Simulation summary

substitutional Ru on the B site (Ru_B) in freestanding monolayer h-BN was studied in dielectric-dependent range-separated hybrid r2SCAN, where its favored charge state with the Fermi energy at the gap centre equals 0.00 e, its stable charge state, max. equals 1 e and its most negative stable charge state equals -1 e.